Computed values

Crystal & Space group & System & Method & Remark & Result \\
\hline
ordered In$_{0.5}$Ga$_{0.5}$O & #166 & - & HSE06 & - & formation energy -1.49 eV/atom \\
NaBaBO$_3$ & #12 & neutral vacancy on the Ba sublattice (V$_{\mathrm{Ba}}$), simulation box of 48 atoms & DSH & doubtful: the k-mesh, or the interpolation on it, may be too coarse & theoretical widest gap near the Fermi level 4.861 eV; theoretical gap between filled and empty levels 0.842 eV \\
Sc$_3$BC$_3$ & #123 & neutral vacancy on the C sublattice (V$_{\mathrm{C}}$) (next to 6 Sc), simulation box of 28 atoms & HSE03 & - & density of states within about 0.4 eV of the Fermi level 0.247 states/eV per atom \\
Nb$_2$Ru$_3$In & #123 & - & PBEsol & - & bulk modulus 221 GPa \\
Cd4HgS3Te2 & Cm & - & PET-OMat-S (machine-learned potential) & - & formation energy -0.47 eV/atom \\
CoPt$_2$Cu & #160 & (11$\bar{2}$0) facet, 4.0 Å thick film & HSE06 & - & work function 4.61 eV \\
CrI3 & - & sheet & PBEsol & - & ionization energy 5.64 eV \\
Ru$_3$CoAgAl$_5$ & #8 & neutral vacancy on the Al sublattice (V$_{\mathrm{Al}}$) (next to 2 Ag, 4 Al, 1 Co and 3 Ru), simulation box of 30 atoms & PBEsol & - & density of states within about 0.4 eV of the Fermi level 0.610 states/eV per atom; spin polarisation near the Fermi level -24.96 %; net spin moment of the cell 6.682 μB; largest spin moment on one atom 1.784 μB \\
TlAuI6 & C2/m & (100) surface, 14.7 Å film & PBEsol & - & electron affinity 5.28 eV \\
V$_3$C$_2$ & #167 & - & r2SCAN & - & formation energy -0.61 eV/atom \\
Zn$_2$VO$_4$ & #74 & - & LDA+U & - & largest spin moment on one atom 1.021 μB \\
CaCuAl & #62 & (100) facet, 10.5 Å thick film & r2SCAN & - & mean distance to the nearest neighbour 2.636 Å; distance between the film's outermost nuclei 9.690 Å; shortest distance between two atoms 2.403 Å \\
Cu$_2$SiS$_3$ & #36 & In on the Si site (In$_{\mathrm{Si}}$), 1 in every 6 substituted & r2SCAN & - & lattice constant a 11.00 Å; lattice constant b 6.383 Å; lattice constant c 6.110 Å; mean distance from the doped site to its 4 nearest neighbours 2.442 Å; change in volume per atom 2.454 % \\
Zn4SnPbTe8 & Amm2 & - & r2SCAN & - & volume 32.6 Å³/atom \\
LaIrGe$_2$Si & #107 & (100) facet, 6.6 Å thick film & HSE06 & doubtful & density of states within about 0.2 eV of the Fermi level 0.283 states/eV per atom \\
HfZr$_2$S$_5$Te & #1 & - & rev-vdW-DF2 & - & hole mass (harmonic mean over directions) 0.401 m_e; energy of mixing from Hf3S5Te and Zr3S5Te in the R3 structure 0.245 meV/atom \\